H4Pb2CuO4Br2 (P4mm) by SevenNet-l3i5 (machine-learned potential) => GH 10.95 GPa, Young's modulus E in the Hill approximation 28.98 GPa, C11 59.06 GPa, C12 21.12 GPa, C13 14.42 GPa, C33 36.51 GPa
AlGeS3 (P-31m) by PET-OMAD-S+D3(BJ) (machine-learned potential) => GH 19.61 GPa, Young's modulus E in the Hill approximation 50.80 GPa, C11 156.9 GPa, C12 38.56 GPa, C13 7.37 GPa, C33 40.08 GPa
Zr2W3Cr (R-3m) by PET-OMat-S (machine-learned potential) => GH 73.44 GPa, Young's modulus E in the Hill approximation 195.9 GPa, C11 321.3 GPa, C12 160.6 GPa, C13 135.1 GPa, C33 274.4 GPa
MnCd2Bi3S6 (C2/m) by MACE-MPA-0 (machine-learned potential) (remark: not the ground state) => GH 13.40 GPa, Young's modulus E in the Hill approximation 36.97 GPa, Poisson's ratio (Hill) 0.379, polycrystalline longitudinal sound velocity 3.410 km/s, vt (polycrystal) 1.504 km/s, Debye characteristic temperature from elastic data 171.3 K
Mn8Sn (I4/mmm) by PET-OMat-S (machine-learned potential) => GH 78.12 GPa, Young's modulus E in the Hill approximation 207.1 GPa, C11 309.1 GPa, C12 116.6 GPa, C13 169.1 GPa, C33 252.6 GPa
Mg2HgCdTe4 (P3m1) by MACE-MPA-0 (machine-learned potential) => GH 12.58 GPa, Young's modulus E in the Hill approximation 33.56 GPa, C11 52.53 GPa, C12 28.53 GPa, C13 20.69 GPa, C33 57.93 GPa
La2SbSe (Fd-3m) by SevenNet-0 (machine-learned potential) => GH 19.32 GPa, Young's modulus E in the Hill approximation 52.23 GPa, frequency of the highest optical mode at Γ in the computed cell 143.7 1/cm, ΔE vs. P4/mmm order -38.05 meV per atom, Poisson's ratio (Hill) 0.352, polycrystalline longitudinal sound velocity 3.678 km/s
Ti3TaCo4Cu4 (Pmm2) by EAM (force field) => GH 44.01 GPa, Young's modulus E in the Hill approximation 119.1 GPa, Poisson's ratio (Hill) 0.353, polycrystalline longitudinal sound velocity 4.768 km/s, vt (polycrystal) 2.272 km/s, Debye characteristic temperature from elastic data 321.8 K